We ran DFT (LDA) on PoHgSe2 (space group #12) (remark: doubtful: the gap is so narrow that the bands may be inverted) and found that its direction-averaged hole mass m_h (harmonic mean) is 0.460 m_0.
When delafossite PdCoO2 (space group #166) is calculated with BLYP, the DOS within ~0.4 eV of E_F is 0.446 states/eV per atom.
When Ni substituting for Ru (8-fold site) in Y3NbRu4 (space group P4/mmm) (1 in 16) is calculated with DFT-PBEsol, the energy of substitution is -0.41 eV.
We ran optB86b-vdW on AgZnGa intermetallic (space group #107) and found that its DOS within ~0.2 eV of E_F is 0.220 states/eV per atom and its average band velocity magnitude at E_F is 12.60 10⁵ m/s.
We ran DFT-PBEsol on CoPtNi3Al3 intermetallic (space group #99) and found that its volume per atom is 11.8 Å3/atom.
We ran BEEF-vdW on the iridium nickel selenide IrNiSe4 (space group #12) and found that its DOS within ~0.4 eV of E_F is 0.523 states/eV per atom.
When a (100) slab of ScGeTaO6 (space group #102) (4.6 Å film) is calculated with hybrid DFT (HSE06), the conduction band minimum below the vacuum level is 3.60 eV.
We ran DFT-PBEsol on Al substituting for Sn (site 1 of 4) in SnGe (space group R3m) (1 in 16) and found that its energy of substitution is 0.13 eV.
We ran DFT (r2SCAN) on the indium bismuth telluride InBiTe (space group #62) and found that its a-axis lattice constant is 17.43 Å, its lattice constant b is 4.431 Å and its c-axis lattice parameter is 5.607 Å.
When a neutral Ti vacancy in Zr3Ti2Pt3 (space group P63/mcm) (32-atom cell, from the pure elements) is calculated with hybrid DFT (HSE06) (remark: doubtful: it includes the strain energy of another functional's geometry), the E_f is 2.42 eV.
When a neutral Hf vacancy in a sheet of Hf2ZrTiTe8 (36-atom cell) is calculated with r2SCAN+SOC, the work function Φ is 5.35 eV.
We ran hybrid DFT (HSE06) on a (100) slab of rubidium calcium trichloride (space group #140) (7.4 Å film) and found that its conduction band minimum below the vacuum level is 1.75 eV.
We ran DFT-PBEsol on a (010) slab of VWAsP (space group #31) (5.7 Å film) and found that its DOS within ~0.2 eV of E_F is 0.835 states/eV per atom.
We ran DFT (r2SCAN) on a (010) slab of Sc2Au6In intermetallic (space group #12) (15.0 Å film) and found that its DOS within ~0.2 eV of E_F is 0.500 states/eV per atom.
When Sr2NiSbO6 (space group Fm-3m) is calculated with DFT (r2SCAN), the volume per atom is 12.0 Å3/atom.
When the Mn_Fe defect in ferric orthophosphate (space group #20) (1 in 4) is calculated with DD-RSH-CAM (remark: not the ground state), the computed max. energy gap near E_F is 6.532 eV, the computed HOMO-LUMO gap is 6.532 eV, the total spin moment m_s of the cell is 19 μB and the largest local spin magnetic moment μ_spin is 4.318 μB.
We ran DFT (r2SCAN) on the Tl_In defect (site 2 of 2) in potassium yttrium indium chloride KYIn2Cl6 (space group #146) (1 in 6) and found that its energy of substitution is -0.55 eV.
We ran MACE-MPA-0 (machine-learned potential) on the neutral La_Y defect in LaYAsSb (space group #160) (28-atom cell, from the pure elements) and found that its E_f is -0.05 eV.
When a (10-11) slab of magnesium yttrium arsenide Mg2YAs2 (space group #164) (13.1 Å film) is calculated with DFT (r2SCAN), the surface energy σ is 0.68 J/m^2.
We ran hybrid DFT (HSE06) on a (010) slab of Cd3Se2Te (space group #9) (7.6 Å film) and found that its E_vac − E_VBM is 6.05 eV.
We ran DFT-PBEsol on the lanthanum palladium antimonide LaPd2Sb2 (space group #129) and found that its DOS within ~0.2 eV of E_F is 0.364 states/eV per atom.
When the Fe_Al defect (next to 2 As and 2 P) in ordered In0.75Al0.25P0.625As0.375 (space group #1) (1 in 4) is calculated with hybrid DFT (HSE06), the computed max. energy gap near E_F is 1.081 eV, the computed HOMO-LUMO gap is 1.081 eV, the total spin moment m_s of the cell is 5 μB and the largest local spin magnetic moment μ_spin is 3.812 μB.
We ran DFT (r2SCAN) on the neutral Va_Cu defect in barium copper nitride Ba2CuN2 (space group #139) (25-atom cell) and found that its mean outward displacement of first-shell atoms from the defect site is 0.471 Å and its maximum atomic displacement in the host lattice is 0.471 Å.
When RbCrS2O8 (space group #147) is calculated with PBEsol+SOC, the largest local spin magnetic moment μ_spin is 2.775 μB and the maximum on-site orbital magnetic moment (absolute value) is 0.040 μB.